Calculated properties

* Zr3Se2S4 (P-1), -0.5% (001) biaxial strain: GGA-PBEsol (remark: doubtful) conduction-band effective mass 0.52 m_e
* HfSiC2 (P3m1): PBE0@PBE theoretical VBM–CBM gap 2.5 eV